First-principles data

HSE06 on r2SCAN geometries predicts that an O atom (bonded to 1 Ga and 2 Zn; 3.27 Å from the defect) at an O vacancy holding two H (charge +2; as one H on metal and a hydroxyl; the missing O was bonded to 1 In, 1 Ga and 1 Zn; nearest metals Ga at 1.8 Å, In at 2.1 Å, Zn at 2.6 Å, Ga at 3.1 Å and Zn at 3.8 Å) in underdense amorphous InGaZnO₄ of density 4.75 g/cm³ (remark: such values missed their lab check; a learned potential made the glass) has a ¹⁷O quadrupolar coupling constant C_Q of 5.07 MHz.